* Y2W3O12 (yttrium tungstate) (#2), temperature: 300: Boltzmann equation in r2SCAN directionally averaged lattice thermal conductivity κ_L at 300 K from the r2SCAN phonon BTE 1.45 W/(m·K), minimum over directions of the lattice thermal conductivity κ_l at 300 K from r2SCAN Boltzmann transport 1.24 W/(m·K), ratio of maximum to minimum directional lattice thermal conductivity at 300 K from the Boltzmann transport equation with the r2SCAN functional 1.30, mean fractional phonon linewidth ⟨Γ/ω⟩ at T = 300 K from r²SCAN 3.7 %, r2SCAN BTE coherent share of κ_lat at 300 K 34.54 %
* Pb2HfSe4 (Pbam): r2SCAN+rVV10 modulus of elasticity in shear 19 GPa, modulus of elasticity in tension 47 GPa
* TlBa2NbO6 (210) surface (#225): r²SCAN surface energy σ 1.04 J/m^2
* Zn2GaAl (R-3m): r2SCAN+rVV10 average volume per atom 15.4 Å3/atom
* BaCuGe (#194), spin-orbit: if heavy: r²SCAN logarithmic average phonon frequency ω_log in r2SCAN, including any spin-orbit correction 11.2 meV, r2SCAN London penetration depth λ_L in the clean limit, including any SOC correction 54 nm, ξ_0 (clean limit, r2SCAN + any SOC correction) 1033 nm, λ × mean-squared phonon energy from r2SCAN (SOC correction included, if any) 81 meV², clean-limit depairing current density 3 MA/cm²
* Mg2BeC (#160): r²SCAN formation energy per atom 0.07 eV per atom
* Lu2ZrN3 (#164): r2SCAN, for the best-conducting or the mean polarisation threshold energy for interband transitions to give ε″ = 1 (most conductive or averaged polarisation) 0.61 eV, energy of the first plasmon for the polarisation of highest conductivity or averaged over polarisations 1.97 eV
* Sc4N3 (#12): PBEsol ρ(300 K) for 8 nm × 8 nm wire 28.0 uOhm cm
* HfZrAsTe (#160): r2SCAN+rVV10 computed E_gap 0.00 eV
* AgAl3Sb2Te2 (#26): r2SCAN+rVV10 modulus of elasticity in shear 22 GPa, modulus of elasticity in tension 57 GPa
* Be2B2O5 (#8): r²SCAN modulus of elasticity in shear 135 GPa, modulus of elasticity in tension 326 GPa
* Ba3Tm4O9 (R32): HSE06 (remark: 4f levels left out) computed minimum direct band gap 4.86 eV, computed band gap in the presence of spin-orbit coupling 4.84 eV